* methylated amorphous SiO2 (a model of SiOCH), with 2.8 Si-CH3 and 1.4 OH per nm², carrying the product of O-H* + Ru(PhEt)(Et-chd) → O-Ru(PhEt)(Et-chd·H)*, reaction Ru(PhEt)(Et-chd·H)* + H2 → RuH(PhEt)(Et-chd·H)* + H* (with that H on an atom that held the fragment), 1.45 nm² cell: HSE06-D3(BJ)//r2SCAN+rVV10 (remark: not checked against measurements; a lower path may exist; one patch of a glass that a learned potential made; the slab may have a lower form) activation barrier relative to the adsorbed state 1.16 eV, transition-state energy relative to the separated reactants 1.09 eV
* amorphous Al2O3 surface with an OH density of 7.2 nm⁻², reaction Hf(OtBu)4 → Hf(OtBu)3* + OtBu* (Hf(OtBu)4 = tetrakis(tert-butoxo)hafnium), 2.22 nm² cell: optB88-vdW//r2SCAN+rVV10 (remark: r2SCAN+rVV10 missed its lab check on barriers; includes a surface proton's move; one patch of a glass that a learned potential made; the saddle may be that of another motion; the slab has a lower form) activation barrier relative to the adsorbed state 0.93 eV